Calculated properties

HSE06 hybrid DFT predicts that the point defect Ce_Hf in HZO (P-1) (an ordered alloy) (remark: not checked against measurements) has an emission bandwidth at 300 K for hole capture by a center of charge -1 of 0.69 eV.
DD-RSH-CAM gives the point defect Nb_Ga in AlGa3P4 (P-43m) (an ordered alloy) a PL FWHM (300 K, electron capture, initial charge +1) of 0.22 eV.